Compound, Symmetry, Method, Average volume per atom [Å³ per atom]
monoclinic NaLaAg2Zn2, "Cm, no. 8", GGA-PBEsol, 21.3